Calculated properties

crystal; case; theory; remark; formation energy E_f [eV]
CInZr₂ MAX phase; neutral B in an interstitial position, 32-atom cell, from the pure elements; LDA; doubtful: it includes the strain energy of another functional's geometry; 1.38